Computed values

- CmSi2 in I41/amd: r²SCAN reflectance at 450 nm 49 %, reflectance at 550 nm 54 %, reflectance at 633 nm 59 %, reflectance at 650 nm 60 %
- SrCa2Zn4 in Immm: r²SCAN reflectance at 450 nm 68 %, reflectance at 550 nm 70 %, reflectance at 633 nm 76 %, reflectance at 650 nm 75 %
- NaAu2Sb2 in C2/m: r²SCAN+rVV10 reflectance at 450 nm 47 %, reflectance at 550 nm 43 %, reflectance at 633 nm 45 %, reflectance at 650 nm 45 %
- ordered Sr0.5Ca0.5YS2 in P2/m, monoclinic: r²SCAN reflectance at 450 nm 5 %, reflectance at 550 nm 11 %, reflectance at 633 nm 53 %, reflectance at 650 nm 59 %
- PdZn3Al12 in P4/mmm, tetragonal: r²SCAN reflectance at 450 nm 84 %, reflectance at 550 nm 83 %, reflectance at 633 nm 79 %, reflectance at 650 nm 79 %
- Y8C3Se4S in R-3m, rhombohedral: r²SCAN reflectance at 450 nm 26 %, reflectance at 550 nm 30 %, reflectance at 633 nm 30 %, reflectance at 650 nm 29 %
- ScZnGa in P63/mmc: r²SCAN reflectance at 450 nm 41 %, reflectance at 550 nm 46 %, reflectance at 633 nm 48 %, reflectance at 650 nm 50 %
- Pd2AgAl3 in P4/mmm, tetragonal: r²SCAN reflectance at 450 nm 52 %, reflectance at 550 nm 50 %, reflectance at 633 nm 47 %, reflectance at 650 nm 45 %
- Ca4AgAu3 in Pmm2, orthorhombic: r²SCAN reflectance at 450 nm 51 %, reflectance at 550 nm 51 %, reflectance at 633 nm 59 %, reflectance at 650 nm 61 %
- Heusler UNi2Sn: r²SCAN reflectance at 450 nm 41 %, reflectance at 550 nm 51 %, reflectance at 633 nm 50 %, reflectance at 650 nm 50 %
- Y3C2Sb in P63/mmc: r²SCAN reflectance at 450 nm 37 %, reflectance at 550 nm 47 %, reflectance at 633 nm 46 %, reflectance at 650 nm 44 %
- Sc2N in P63mc: r²SCAN reflectance at 450 nm 27 %, reflectance at 550 nm 33 %, reflectance at 633 nm 36 %, reflectance at 650 nm 40 %
- Pa3Hg in P4/mmm: r²SCAN reflectance at 450 nm 64 %, reflectance at 550 nm 67 %, reflectance at 633 nm 68 %, reflectance at 650 nm 68 %
- Sc3Sn in I4/mmm: r²SCAN reflectance at 450 nm 45 %, reflectance at 550 nm 52 %, reflectance at 633 nm 51 %, reflectance at 650 nm 51 %
- Ga5Sn4 in I4/mmm, tetragonal: r²SCAN reflectance at 450 nm 89 %, reflectance at 550 nm 88 %, reflectance at 633 nm 87 %, reflectance at 650 nm 87 %
- Pd2RhSe4 in P-1, triclinic: r²SCAN reflectance at 450 nm 52 %, reflectance at 550 nm 54 %, reflectance at 633 nm 55 %, reflectance at 650 nm 55 %